[rev-vdW-DF2] LaYAgAl in P4mm, no. 99, (110) surface, 10.1 Å thick film (remark: doubtful: it includes the strain energy of another functional's geometry): surface formation energy = 1.11 J/m²
[r²SCAN] SrSn2As2 in R-3m, no. 166, (11-20) surface, 6.3 Å thick film: surface formation energy = 0.54 J/m²
[PET-MAD-S 1.6 (machine-learned potential)] HfRhAs in P-62m, no. 189, (10-10) surface, 11.4 Å thick film: surface formation energy = 2.09 J/m²
[GGA-PBEsol] CoPtNi3Al3 in P4mm, no. 99, (110) surface, 8.0 Å thick film: surface formation energy = 2.02 J/m²